DFT results

We ran r2SCAN+rVV10 on the band of the antisymmetric N-H stretch of weakly hydrogen-bonded NH2 bonded to Hf and Si (one mode per cell) at the reacting site before the step N-HfCl3* + NH3 → N-HfCl2(NH2)* + HCl (earlier: HfCl4 binds at N-H and loses Cl as HCl) on β-Si₃N₄(0001) with NH₂ and NH coverages of 6.0 and 6.0 nm⁻² (in-plane cell area of 1.5 nm²) (remark: not checked against measurements) and found that its IIR per cell (E ⊥ surface) is 10 km/mol. When the band of the torsion of OH bonded to Si (one mode per cell) at the reacting site after the step O-H* + SiH3(NiPr2) → O-SiH3* + HNiPr2 on amorphous SiO₂ slab bearing 4.1 OH per square nanometer of surface (in-plane cell area of 1.5 nm²) is calculated with GGA-PBEsol (remark: not checked against measurements; one small patch, and a learned potential made the glass; the product may have lower forms; less sure, as it couples to atoms that were held; rough, from few k-points), the per-cell infrared absorption intensity summed over x and y in the surface plane is 53 km/mol. When the band of the bend of GeH bonded to Ge and two Si (2 modes per cell) at the reacting site after the step SiH2Cl2(g) → SiHCl2* + H* (at the two atoms of one dimer (bare Ge and bare Ge)) on (2×1) reconstruction of clean Si(001) (in-plane cell area of 2.4 nm²) is calculated with r2SCAN+rVV10 (remark: not checked against measurements; this method's intensities are noisy on Si and Ge, and weak ones by twofold or more; the product may have lower forms), the IIR per cell (E ⊥ surface) is 0.7 km/mol.